First-principles data

Within LAK on r2SCAN geometries, an O atom (bonded to 2 Ga and 1 Zn; 2.74 Å from the defect) at an O vacancy holding two H (charge +2; as one H on metal and a hydroxyl; the missing O was bonded to 2 Ga and 1 Zn; nearest metals Ga at 1.8 Å, Zn at 1.9 Å, Ga at 2.4 Å, In at 2.8 Å and Zn at 3.6 Å) in amorphous InGaZnO4 quenched at 270 K/ps (remark: such values missed their lab check; a learned potential made the glass; includes a lasting rearrangement of the glass) is found to have a quadrupole coupling C_Q of ¹⁷O of -4.94 MHz.

Within HSE06 on r2SCAN geometries, an O atom (bonded to 2 Ga and 1 Zn; 3.46 Å from the defect) at an O vacancy (charge +2; the missing O was bonded to 2 Ga and 1 Zn; nearest metals Zn at 1.9 Å, Ga at 2.2 Å, Zn at 2.5 Å, Zn at 2.6 Å and Ga at 2.9 Å) in a-In–Ga–Zn–O with cation ratio In:Ga:Zn = 1:1:2 (remark: such values missed their lab check; a learned potential made the glass; includes a lasting rearrangement of the glass) is found to have a quadrupole coupling C_Q of ¹⁷O of 5.66 MHz.